Simulation summary

r2SCAN predicts that an O-site vacancy adjacent to a substitutional Zr impurity at the Hf site in m-hafnium oxide (O site surrounded by 3 Hf atoms averaging 2.08 Å away, m_tot(q = +2) = 0 μB, m_tot(q = +1) = 1 μB) (remark: the host also self-traps holes; such values missed their lab check) has a PL FWHM (0 K, hole capture, initial charge +1) of 0.50 eV. DD-r2SCAN predicts that a substitutional Sb impurity at the N site in beta-silicon nitride (3-fold Si-coordinated N site, mean distance 1.74 Å, total magnetic moment 1 μB for q = +3 and 0 μB for q = +2, metastable configuration for q = +2) (remark: it has rearranged away from the named sites; such values missed their lab check) has an emission linewidth at 0 K for electron capture by the +3 charge state of 0.53 eV. HSE06 gives a substitutional Cl impurity at the C site in 4H-silicon carbide (P63mc) (at the h site of C, total magnetic moment 0 μ_B for q = +1 and 1 μ_B for q = 0) (remark: the spin is unsure; a lower electronic state was found; such values missed their lab check) a PL FWHM (0 K, hole capture, initial charge 0) of 0.45 eV.